Within r²SCAN+rVV10, an antimony atom occupying a sulfur lattice site in galena (lead sulfide) (6.25% Sb) is found to have a lattice parameter a of 5.960 Å and a relative variation of the volume per atom of 0.944 %.
Si substituting for C (site 3 of 3) in Ti5RuAlC3 [R3m] (1 in 12) was studied in r²SCAN+rVV10, where its density of states within about 0.4 eV of the Fermi energy equals 0.453 states/eV per atom.
A (0001) thin film of NiLi₂O₂ (about 10 Å thick, with Na for the outermost Li) was studied in r2SCAN, where its WF equals 2.8 eV.
A neutral Mg-on-Pd antisite (next to 2 Mg, 8 Pd and 2 W) in MgWPd6 [P4/mmm] (32-atom cell) was studied in HSE06, where its density of states within about 0.4 eV of the Fermi energy equals 0.396 states/eV per atom.
The (110) surface of Ti3Ir [Fm-3m] (8.8 Å film) was studied in rMS-RPBEl, where its WF equals 4.1 eV.
Within HSE12s, a (100) film of K2PdS2 (about 9 Å thick, with Na for the outermost K) is found to have a calculated bandgap energy of 0.0 eV.
Mg2AgInSe4 [I-42m] was studied in HSE06, where its calculated largest gap near EF equals 2.225 eV and its calculated energy gap between occupied and unoccupied states equals 2.225 eV.
Within vdW-DF-cx, a titanium atom occupying a silicon lattice site in tantalum disilicide [P3₁12] (1 in 18) is found to have a density of states within about 0.4 eV of the Fermi energy of 0.339 states/eV per atom.